First-principles data

the reaction MoHCp2Cl* → MoCp2Cl* + H* on Mo(110) was studied in rev-vdW-DF2 (remark: this method missed its lab check; an adsorbate's ring lies on the surface, and has nearly left its metal), where its activation barrier relative to the adsorbed reactant equals 0.22 eV. Rh(CH3C(O)CHC(CH2)O)(acac)* → Rh(acac)* + CH3C(O)CHC(CH2)O* on the Rh(100) surface (acac: acetylacetonate) was studied in RPBE//rev-vdW-DF2 (remark: DFT didn't follow the whole path), where its activation barrier relative to the adsorbed reactant equals 1.33 eV. the reaction Ir(MeCp)(chd)* → Ir(chd)* + (MeCp)* on Ir(111) precovered with 5.6 NH per nm² (1.61 nm² cell, chd: 1,3-cyclohexadiene) was studied in r²SCAN+rVV10//rev-vdW-DF2 (remark: the same calculation in rev-vdW-DF2 missed its lab check on clean surfaces' barriers; the layer has a lower arrangement that the search missed; the search may have missed a lower arrangement of the layer; DFT didn't follow the whole path), where its activation barrier relative to the adsorbed reactant equals 1.99 eV and its transition-state energy referenced to the vapour-phase reactant equals 0.78 eV. Within rev-vdW-DF2, SiH4* → SiH3* + H* on acac-precovered Ru(10-15) (1.8 acac/nm²) (1.69 nm² cell, acac: acetylacetonate) (remark: this method missed its lab check on clean surfaces' barriers; an adsorbed state may be short-lived; it may split as it lands) is found to have an activation barrier relative to the adsorbed reactant of 0.00 eV.